Simulation summary

crystal & space group & functional & net spin moment [μ_B/atom] \\
\hline
ScTiW2C4 & P-3m1 & r2SCAN & 0.00 \\
orthorhombic PtSi & Pnma & r2SCAN & 0.00 \\
rhombohedral TlYS2 & R-3m & r2SCAN & 0.00 \\
triclinic Ca4FeV3O12 & P-1 & r2SCAN+U & 0.00 \\
luzonite-type In3GaAs4 & P-43m & r2SCAN+rVV10 & 0.00 \\
cubic BeB4 (beryllium tetraboride) & Im-3m & r2SCAN & 0.00 \\
cubic Sc3SnB & Pm-3m & PBEsol & 0.00 \\
orthorhombic LiFe2Ru6Al3 & Immm & r2SCAN & 0.00 \\